{"formula": "Al2 Co1 Pt1", "sg": "P4/mmm", "xc": "PET-OMat-S (machine-learned potential)", "bulk modulus [GPa]": 175}
{"formula": "NaCl-type InTe", "xc": "PBEsol+SOC", "density of states within about 0.2 eV of the Fermi level [states/eV per atom]": 0.504, "mean Fermi velocity [10⁵ m/s]": 9.197}
{"formula": "scheelite SrWO4", "sg": "I41/a", "case": "(001) biaxial strain, ε = -1.5%", "xc": "DFT (r2SCAN)", "volume [Å³/atom]": 14.5}
{"formula": "V2MoRu", "sg": "Fm-3m", "case": "at 3 GPa", "xc": "DFT (r2SCAN)", "theoretical band gap [eV]": 0.00}
{"formula": "Ag2 Al1 Co1", "sg": "P3m1", "case": "+1.5% uniaxial deformation along [11-20]", "xc": "DFT (PBEsol)", "lattice constant a [Å]": 2.797, "lattice constant c [Å]": 8.546, "density [g/cm³]": 8.557, "mean distance to the nearest neighbour [Å]": 2.561, "shortest distance from Al to its first shell of neighbours [Å]": 2.402, "longest distance from Al to its first shell of neighbours [Å]": 2.407}
{"formula": "BaSrHfTiO6", "sg": "Pmmm", "case": "-0.75% uniaxial strain along [001]", "xc": "DFT (PBE)", "volume [Å³/atom]": 13.6}
{"formula": "rock-salt LiCl", "sg": "Fm-3m", "xc": "MACE-MPA-0 (machine-learned potential)", "bulk modulus [GPa]": 40, "measured": "bulk modulus 29.8 GPa"}
{"formula": "Hg1 K2 Te4 Ti1", "sg": "I-42m", "case": "(001) biaxial strain, ε = -3%", "xc": "mBJ", "theoretical band gap [eV]": 1.39}